formula  symmetry  system  functional  remark  E$_m$ (3D) [eV]
cubic tantalum monocarbide  Fm-3m, #225  Co diffusing interstitially  HSE06 on r²SCAN geometries  not checked against measurements; a hybrid on so coarse a k-mesh is unreliable in a metal  2.59